{"compound": "MgZn6O7", "space_group": "R3m", "system": "neutral O vacancy (site 5 of 7), 42-atom cell", "method": "r2SCAN", "mean outward shift of the defect site's first shell of neighbours [Å]": -0.204, "largest shift of a host atom [Å]": 0.297}
{"compound": "Cd2HgSeTe2", "space_group": "P3m1", "system": "neutral Hg-on-Cd antisite (next to 4 Te), 36-atom cell", "method": "r2SCAN", "mean outward shift of the defect site's first shell of neighbours [Å]": 0.007, "largest shift of a host atom [Å]": 0.010}
{"compound": "Ta2VPd9", "space_group": "P4/mmm, No. 123", "system": "neutral Pd on the Ta site, 24-atom cell", "method": "PBEsol", "remark": "not the ground state", "mean outward shift of the defect site's first shell of neighbours [Å]": 0.034, "largest shift of a host atom [Å]": 0.139}
{"compound": "ordered GaAs0.375Sb0.625", "space_group": "P1, No. 1", "system": "neutral Ga monovacancy (site 6 of 8), 32-atom cell", "method": "r2SCAN", "mean outward shift of the defect site's first shell of neighbours [Å]": -0.204, "largest shift of a host atom [Å]": 0.281}
{"compound": "AgRhF4", "space_group": "C2/c, No. 15", "system": "neutral Ag monovacancy, 24-atom cell", "method": "r2SCAN", "mean outward shift of the defect site's first shell of neighbours [Å]": 0.025, "largest shift of a host atom [Å]": 0.223}
{"compound": "In4NAs3", "space_group": "Amm2", "system": "neutral In-on-As antisite (site 1 of 2), 32-atom cell", "method": "r2SCAN", "mean outward shift of the defect site's first shell of neighbours [Å]": 0.179, "largest shift of a host atom [Å]": 0.309}
{"compound": "SrLaRu2Ge2", "space_group": "P4mm, No. 99", "system": "neutral Ru on the La site, 24-atom cell", "method": "r2SCAN", "mean outward shift of the defect site's first shell of neighbours [Å]": -0.051, "largest shift of a host atom [Å]": 0.237}
{"compound": "Cr2TiO4", "space_group": "Fddd, No. 70", "system": "neutral Cr on the Ti site, 28-atom cell", "method": "HSE06", "mean outward shift of the defect site's first shell of neighbours [Å]": -0.044, "largest shift of a host atom [Å]": 0.050}
{"compound": "YScIn2N4", "space_group": "I4/mmm, No. 139", "system": "neutral N monovacancy (next to 4 In, 1 Sc and 1 Y), 32-atom cell", "method": "r2SCAN", "mean outward shift of the defect site's first shell of neighbours [Å]": 0.025, "largest shift of a host atom [Å]": 0.130}
{"compound": "YSc6InN8", "space_group": "R3m", "system": "neutral Sc vacancy (site 4 of 6), 48-atom cell", "method": "r2SCAN", "mean outward shift of the defect site's first shell of neighbours [Å]": 0.160, "largest shift of a host atom [Å]": 0.168}
{"compound": "Mg3Ga2SnO8", "space_group": "Cm, No. 8", "system": "neutral O monovacancy (site 2 of 8), 28-atom cell", "method": "HSE06", "mean outward shift of the defect site's first shell of neighbours [Å]": 0.023, "largest shift of a host atom [Å]": 0.190}
{"compound": "La2Pt3PdSn2", "space_group": "P3m1, No. 156", "system": "neutral Pd monovacancy, 32-atom cell", "method": "r2SCAN", "mean outward shift of the defect site's first shell of neighbours [Å]": -0.017, "largest shift of a host atom [Å]": 0.156}
{"compound": "Y8GeAs4S3", "space_group": "R-3m, No. 166", "system": "neutral S monovacancy, 32-atom cell", "method": "r2SCAN", "mean outward shift of the defect site's first shell of neighbours [Å]": 0.028, "largest shift of a host atom [Å]": 0.035}
{"compound": "YSc2InN4", "space_group": "P2/m, No. 10", "system": "neutral In on the Y site, 32-atom cell", "method": "r2SCAN", "mean outward shift of the defect site's first shell of neighbours [Å]": -0.017, "largest shift of a host atom [Å]": 0.047}
{"compound": "Sr3VSi2O8", "space_group": "P-3m1, No. 164", "system": "neutral Sr monovacancy (6-fold site), 42-atom cell", "method": "r2SCAN", "mean outward shift of the defect site's first shell of neighbours [Å]": 0.126, "largest shift of a host atom [Å]": 0.518}
{"compound": "ZrRuSi", "space_group": "Cc", "system": "neutral Zr vacancy (9-fold site), 36-atom cell", "method": "r2SCAN", "mean outward shift of the defect site's first shell of neighbours [Å]": -0.109, "largest shift of a host atom [Å]": 0.394}
{"compound": "InMnVF6", "space_group": "P312, No. 149", "system": "neutral F monovacancy, 27-atom cell", "method": "r2SCAN", "mean outward shift of the defect site's first shell of neighbours [Å]": 0.184, "largest shift of a host atom [Å]": 0.289}
{"compound": "La2Cu6P3", "space_group": "P31m, No. 157", "system": "neutral P on the Cu site (7-fold site), 33-atom cell", "method": "r2SCAN", "mean outward shift of the defect site's first shell of neighbours [Å]": 0.085, "largest shift of a host atom [Å]": 0.289}
{"compound": "Al4CN2O", "space_group": "I-42m, No. 121", "system": "neutral C monovacancy, 40-atom cell", "method": "r2SCAN", "mean outward shift of the defect site's first shell of neighbours [Å]": -0.085, "largest shift of a host atom [Å]": 0.140}
{"compound": "In2GaAl3P6", "space_group": "Pm, No. 6", "system": "neutral P monovacancy (next to 3 Al and 1 Ga), 24-atom cell", "method": "r2SCAN", "mean outward shift of the defect site's first shell of neighbours [Å]": -0.066, "largest shift of a host atom [Å]": 0.213}
{"compound": "MgPtPdAg", "space_group": "Pmmm, No. 47", "system": "neutral Pt monovacancy, 32-atom cell", "method": "r2SCAN", "mean outward shift of the defect site's first shell of neighbours [Å]": -0.006, "largest shift of a host atom [Å]": 0.070}
{"compound": "Sb4O5Br2", "space_group": "P21/c, No. 14", "system": "neutral Sb monovacancy (3-fold site), 44-atom cell", "method": "r2SCAN", "mean outward shift of the defect site's first shell of neighbours [Å]": 0.088, "largest shift of a host atom [Å]": 1.173}
{"compound": "Ba6PN2", "space_group": "P-1, No. 2", "system": "neutral Ba monovacancy (next to 3 N), 36-atom cell", "method": "r2SCAN", "mean outward shift of the defect site's first shell of neighbours [Å]": 0.436, "largest shift of a host atom [Å]": 0.448}
{"compound": "Mg2Pb5Se7", "space_group": "P-1, No. 2", "system": "neutral Se monovacancy (site 1 of 4), 28-atom cell", "method": "r2SCAN", "mean outward shift of the defect site's first shell of neighbours [Å]": -0.052, "largest shift of a host atom [Å]": 0.408}
{"compound": "Pd12Sn3Bi", "space_group": "P4/mmm, No. 123", "system": "neutral Pd on the Sn site (site 2 of 2), 32-atom cell", "method": "r2SCAN", "mean outward shift of the defect site's first shell of neighbours [Å]": -0.004, "largest shift of a host atom [Å]": 0.090}
{"compound": "Nb2CP", "space_group": "P63/mmc", "system": "neutral Nb vacancy, 32-atom cell", "method": "r2SCAN", "mean outward shift of the defect site's first shell of neighbours [Å]": -0.009, "largest shift of a host atom [Å]": 0.087}
{"compound": "Mg4RhGa", "space_group": "I4/mcm, No. 140", "system": "neutral Mg monovacancy, 24-atom cell", "method": "r2SCAN", "mean outward shift of the defect site's first shell of neighbours [Å]": -0.053, "largest shift of a host atom [Å]": 0.480}
{"compound": "Zr4FeCo", "space_group": "I422", "system": "neutral Fe vacancy, 24-atom cell", "method": "r2SCAN", "mean outward shift of the defect site's first shell of neighbours [Å]": 0.027, "largest shift of a host atom [Å]": 0.035}
{"compound": "TaFeB4", "space_group": "P6/mmm, No. 191", "system": "neutral Ta monovacancy, 24-atom cell", "method": "PBEsol", "mean outward shift of the defect site's first shell of neighbours [Å]": -0.049, "largest shift of a host atom [Å]": 0.050}
{"compound": "Ag5Se", "space_group": "P-62m", "system": "neutral Ag vacancy (next to 10 Ag and 2 Se), 36-atom cell", "method": "r2SCAN", "mean outward shift of the defect site's first shell of neighbours [Å]": -0.038, "largest shift of a host atom [Å]": 0.128}
{"compound": "In4Ga2AlP7", "space_group": "Cm, No. 8", "system": "neutral Al on the P site (site 3 of 7), 42-atom cell", "method": "r2SCAN", "mean outward shift of the defect site's first shell of neighbours [Å]": 0.100, "largest shift of a host atom [Å]": 0.144}
{"compound": "Ag5Al7", "space_group": "Pm, No. 6", "system": "neutral Ag monovacancy (site 3 of 4), 24-atom cell", "method": "r2SCAN", "mean outward shift of the defect site's first shell of neighbours [Å]": -0.054, "largest shift of a host atom [Å]": 0.111}